First-principles data

r²SCAN predicts that NiPd3Zn12 (P4/mmm, tetragonal) has an optical absorption per unit volume of a small spherical particle in water between 400 and 700 nm of 23 μm²/μm³ and an optical absorption per unit volume of a small spherical particle in water between 700 and 1350 nm of 1.9 μm²/μm³. r2SCAN+rVV10 predicts that BaPdScSe3 (P21/m, monoclinic) has an optical absorption per unit volume of a small spherical particle in water between 400 and 700 nm of 8.1 μm²/μm³ and an optical absorption per unit volume of a small spherical particle in water between 700 and 1350 nm of 5.3 μm²/μm³. r²SCAN predicts that Sc2ZrN2 (R-3m) has an optical absorption per unit volume of a small spherical particle in water between 400 and 700 nm of 30 μm²/μm³ and an optical absorption per unit volume of a small spherical particle in water between 700 and 1350 nm of 5.3 μm²/μm³. r²SCAN gives CaAg2Al3 (P6/mmm) an optical absorption per unit volume of a small spherical particle in water between 400 and 700 nm of 15 μm²/μm³ and an optical absorption per unit volume of a small spherical particle in water between 700 and 1350 nm of 4.9 μm²/μm³. r²SCAN gives Mn2MoGa (P4/mmm, tetragonal) an optical absorption per unit volume of a small spherical particle in water between 400 and 700 nm of 9.6 μm²/μm³ and an optical absorption per unit volume of a small spherical particle in water between 700 and 1350 nm of 5.4 μm²/μm³. r²SCAN predicts that Zr3Se (Pnma, orthorhombic) has an optical absorption per unit volume of a small spherical particle in water between 400 and 700 nm of 13 μm²/μm³ and an optical absorption per unit volume of a small spherical particle in water between 700 and 1350 nm of 4.2 μm²/μm³. r²SCAN predicts that In3Ga (Pmmn, orthorhombic) has an optical absorption per unit volume of a small spherical particle in water between 400 and 700 nm of 4.8 μm²/μm³ and an optical absorption per unit volume of a small spherical particle in water between 700 and 1350 nm of 1.4 μm²/μm³. r²SCAN gives PrRu2Al10 (Cmcm) an optical absorption per unit volume of a small spherical particle in water between 400 and 700 nm of 9.6 μm²/μm³ and an optical absorption per unit volume of a small spherical particle in water between 700 and 1350 nm of 3.3 μm²/μm³. r2SCAN+rVV10 gives La2Ni2Te (P-6m2, hexagonal) an optical absorption per unit volume of a small spherical particle in water between 400 and 700 nm of 14 μm²/μm³ and an optical absorption per unit volume of a small spherical particle in water between 700 and 1350 nm of 4.8 μm²/μm³. r²SCAN gives φ-AgIn2 (I4/mcm) an optical absorption per unit volume of a small spherical particle in water between 400 and 700 nm of 8.0 μm²/μm³ and an optical absorption per unit volume of a small spherical particle in water between 700 and 1350 nm of 1.8 μm²/μm³. r²SCAN predicts that NbCuIn2 (P4/mmm, tetragonal) has an optical absorption per unit volume of a small spherical particle in water between 400 and 700 nm of 11 μm²/μm³ and an optical absorption per unit volume of a small spherical particle in water between 700 and 1350 nm of 6.1 μm²/μm³. r²SCAN gives GaAlO2 (R-3m, rhombohedral) an optical absorption per unit volume of a small spherical particle in water between 400 and 700 nm of 11 μm²/μm³ and an optical absorption per unit volume of a small spherical particle in water between 700 and 1350 nm of 2.9 μm²/μm³. r²SCAN predicts that Fe4Pd4Pt (I4/mmm, tetragonal) has an optical absorption per unit volume of a small spherical particle in water between 400 and 700 nm of 13 μm²/μm³ and an optical absorption per unit volume of a small spherical particle in water between 700 and 1350 nm of 4.5 μm²/μm³. r²SCAN gives CdIn5Ga4 (P4/mmm, tetragonal) an optical absorption per unit volume of a small spherical particle in water between 400 and 700 nm of 3.0 μm²/μm³ and an optical absorption per unit volume of a small spherical particle in water between 700 and 1350 nm of 0.90 μm²/μm³. r²SCAN predicts that HfRuPtCu (Pmmm) has an optical absorption per unit volume of a small spherical particle in water between 400 and 700 nm of 8.7 μm²/μm³ and an optical absorption per unit volume of a small spherical particle in water between 700 and 1350 nm of 4.5 μm²/μm³. r²SCAN predicts that Ta2RuRh (I4/mmm, tetragonal) has an optical absorption per unit volume of a small spherical particle in water between 400 and 700 nm of 8.8 μm²/μm³ and an optical absorption per unit volume of a small spherical particle in water between 700 and 1350 nm of 6.5 μm²/μm³.